DFT results

the aqueous oxidation of the Ge-H bond of Ge(SiH3)2(OH)-H (a cluster model of SiGe) by HO2⁻, 3 further explicit waters, etchant at 1 mol/L, one-step oxidation by ωB97M-V/SMD//B3LYP-D4 (remark: this method missed its lab check; probably too high, as this functional overestimates saddles with a long O-O bond) -> electronic energy of the transition state relative to the separated reactants (Ge-O forms, H-O forms, Ge-H breaks, O-O breaks and H transfer) 60.1 kJ/mol
the aqueous cleavage of the Sn-O bond of Sn(CH3)2(OH)-OSn(OH)2CH3 (a cluster model of a tin-oxo resist) by OH⁻, 3 further explicit waters, etchant at 1 mol/L, hydrolysis by ωB97M-V/SMD//B3LYP-D4 (remark: this method missed its lab check; no saddle was found, so a constrained structure stands in for it; includes the metal's uptake of water; the metal may hold too few waters; forms with a further bridge, which can be much lower, were left out) -> ΔE‡ for Sn–O cleavage relative to separated reactants -93.9 kJ mol⁻¹